Calculated properties

compound  space group  case  functional  result
monoclinic TiSiN2O  Cc  -  optB86b-vdW  volume 14.1 Å^3/atom
monoclinic Ge2SiN4  P21/m  aluminum atom occupying a germanium lattice site (AlGe) (site 2 of 2), 1/8 substitution  PBEsol  substitution energy -1.01 eV
InGaSeTe  -  neutral Te-on-Se antisite in a sheet, 36-atom cell  HSE06  calculated largest energy gap near the Fermi level 2.289 eV; calculated E_LUMO − E_HOMO 2.289 eV
zinc-blende Si0.5Ge0.5  -  -  RPBE  volume 22.6 Å^3/atom